DFT results

crystal, symmetry, system, method, "speed of sound (shear waves, polycrystal) [km s⁻¹]", elastic-constant Debye temperature TD [K]
Li3Y3Pd2PtSi3, "Cm, #8", Cm order, PET-OMAD-S (machine-learned potential), 2.080, 275.0